First-principles data

When ZrIrIn5 [P4/mmm] is calculated with r²SCAN, the lattice constant a is 4.575 Å and the lattice constant c is 7.304 Å.